| Formula | Space group | Case | Functional | Remark | Surface energy σ [J m⁻²] | experiment |
|---|---|---|---|---|---|---|
| cubic tellurium (Te) | Pm-3m | (001) facet, 13.0 Å film | PET-OMAD-S (machine-learned potential) | - | 0.13 | - |
| InGaP2 | Cm | (010) surface, 6.0 Å film | DFT-r2SCAN | - | 0.83 | - |
| tetragonal Zr5MoRh4 | P4/mmm | (110) facet, 7.0 Å film | vdW-DF2 | doubtful: it includes the strain energy of another functional's geometry | 1.48 | - |
| BiInSe3 | Pnma | (001) surface, 13.5 Å film | DFT-HSE06 | - | 0.05 | - |
| orthorhombic MgPd2As | Cmcm | (001) facet, 10.8 Å film | DFT-PBEsol | - | 1.49 | - |
| orthorhombic Ta3Mo | Pmma | (001) facet, 9.2 Å film | DFT-r2SCAN | - | 2.67 | - |
| hexagonal SrPtZn | P-6m2 | (11-20) facet, 4.3 Å film | DFT-PBEsol | - | 0.89 | - |
| cubic RhZnSn | F-43m | (110) facet, 10.7 Å film | DFT-r2SCAN | - | 1.10 | - |
| LaRhNiSi2 | P4/nmm | (100) surface, 6.1 Å film | DFT-r2SCAN | - | 1.69 | - |
| LaCu2GaGe | P4/nmm | (100) surface, 4.2 Å film | HISS | doubtful: it includes the strain energy of another functional's geometry | 1.37 | - |
| Nb5Pt4Cu | P4/mmm | (110) surface, 5.9 Å film | SG4 | doubtful: it includes the strain energy of another functional's geometry | 2.61 | - |
| hexagonal YCuP | P-6m2 | (11-20) facet, 11.7 Å film | HISS | doubtful: it includes the strain energy of another functional's geometry | 1.58 | - |
| tetragonal Zr2PtGa2 | P4/mbm | (100) facet, 9.7 Å film | DFT-HSE06 | doubtful: it includes the strain energy of another functional's geometry | 2.06 | - |
| tetragonal Hf2TiNi | P4/mmm | (110) facet, 4.4 Å film | SG4 | doubtful: it includes the strain energy of another functional's geometry | 1.79 | - |
| stishovite (SiO2) | P42/mnm | (110) surface, 8.9 Å film | MACE-MPA-0 (machine-learned potential) | - | 1.11 | SiO2 (amorphous): mean surface energy 0.27 J/m² (surface enthalpy) |
| tetragonal FePtCu2 | P4mm | (110) facet, 7.6 Å film | EAM (force field) | - | 2.08 | - |
| tetragonal TaW2Mo | P4mm | (110) facet, 9.0 Å film | PET-OMat-S (machine-learned potential) | - | 2.98 | - |
| orthorhombic CdZn4S3Te2 | Imm2 | (100) facet, 8.1 Å film | r²SCAN+D3(BJ)-ATM | - | 0.43 | - |
| RhBi2 | P21/c | (001) surface, 12.3 Å film | MACE-MPA-0 (machine-learned potential) | doubtful | 0.56 | - |
| NaCl-type thorium(IV) carbide | - | (001) facet, 7.9 Å film | DFT-HSE06 | doubtful: it includes the strain energy of another functional's geometry | 0.96 | - |
| monoclinic Rb3As2 | C2/c | (110) facet, 18.9 Å film | DFT-r2SCAN | - | 0.23 | - |
| cubic PtSbSe | P213 | (001) facet, 12.7 Å film | DFT-r2SCAN | doubtful: it includes the strain energy of another functional's geometry | 0.37 | - |
| monoclinic Ta4Mo3 | C2/m | (100) facet, 15.2 Å film | DFT-PBEsol | - | 3.18 | - |
| CrFeSi | F-43m | (110) surface, 9.4 Å film | MS2 | doubtful: it includes the strain energy of another functional's geometry | 3.07 | - |